Simulation summary

Compound; Symmetry; System; Functional; Remark; Electron affinity (EA) [eV]; measured
Pb3S2Se; Immm, #71; (0 1 0) surface, 12.0 Å thick film; HSEsol; -; 3.30; -
Sc3SbTe6; -; ultrathin sheet; PBEsol; -; 4.94; -
CdHgBe2S4; P3m1, #156; (11-20) surface, 5.6 Å thick film; PBEsol; -; 3.96; -
ordered PtS0.5Se1.5; Pm, #6; ultrathin sheet, 1-layer-thick film; rev-vdW-DF2; doubtful; 4.49; -
GaAlS3; C2/m, #12; (0 1 0) surface, 5.4 Å thick film; PW91; doubtful: the cells may differ in a second way, such as a distortion that only some of them made, so their differences needn't come from the stated change; 4.00; -
Ge4S2SeTe; Pm, #6; ultrathin sheet, 2L; LDA; doubtful; 3.89; -
Li3PS2Se2; Fmm2, #42; (1 1 0) surface, 14.4 Å thick film; PBE; -; 3.81; -
NaMgAs; P4/nmm, #129; (0 0 1) surface, 14.2 Å thick film; HSE06@PBE; -; 1.70; -
ordered CrBr2.5Cl0.5; -; ultrathin sheet; PW91; doubtful; 4.97; -
ordered GaAs0.5Sb0.5; P3m1, #156; (11-20) surface, 10.6 Å thick film; PBE; -; 4.07; -
ordered Sn0.5Ge0.5O2; Cmmm, #65; (0 1 0) surface, 13.3 Å thick film; HSE06@PBE; -; 6.56; -
anatase-type SnO2; I41/amd; (100) surface, 6.0 Å film; LDA; -; 5.54; SnO2 (P42/mnm): electron affinity = 4.5 eV
TiSn3Se8; P2/m, #10; ultrathin sheet, 2L; LDA; -; 5.95; -
ordered NbAs0.5P0.5; Imm2, #44; (0 1 0) surface, 3.4 Å thick film; PBE; -; 4.82; -
PbBr2 (lead(II) bromide); -; ultrathin sheet; HSE06; -; 4.04; -
ZrO2 (zirconium dioxide); -; (101) surface slab, thickness ~15 Å, Se replacing the outermost O atoms; HSE06@PBE; -; 3.94; -